Simulation summary

[r²SCAN] InN3SiZn in Cc: average distance from Zn to its 4 nearest neighbors = 2.056 Å
[r²SCAN] Mg3SSe5Zn3 in Cm, (1,1) superlattice: average distance from Zn to its 4 nearest neighbors = 2.464 Å, average distance from Mg to its 4 nearest neighbors = 2.525 Å